α-cristobalite SiO2 (101) with a trimethylsiloxy grafting density of 2.4 nm⁻² and a surface OH density of 2.4 nm⁻², surface O atom (bonded to H and Si, and to B of the adsorbate; 3.3 Å below the adsorbate-free surface's top heavy atom) beside intact adsorbed BCl3, surface coverage 0.61 nm⁻² / r2SCAN ΔSCF on r2SCAN+rVV10 geometries (remark: its lab check passed, but had no case like this; one of several forms of this termination; at best metastable, as a reacted form is lower) / core-level O 1s binding energy (from the vacuum level of the adsorbate-free surface, calibrated to one measured line): 539.76 eV / core-level O 1s binding-energy shift (relative to the substrate's own line): 2.49 eV / initial-state part of the O 1s shift (relative to the substrate's own line): 2.44 eV / final-state (screening) part of the O 1s shift (relative to the substrate's own line): 0.05 eV
clean α-Al2O3(1-102) slab, surface O atom (bonded to 4 Al; 2.1 Å below the surface's top heavy atom; one of 10 alike) / r2SCAN ΔSCF on r2SCAN+rVV10 geometries / core-level O 1s binding energy (from the vacuum level, calibrated to one measured line): 536.14 eV / core-level O 1s binding-energy shift (relative to the substrate's own line): 0.12 eV / initial-state part of the O 1s shift (relative to the substrate's own line): -0.05 eV / final-state (screening) part of the O 1s shift (relative to the substrate's own line): 0.17 eV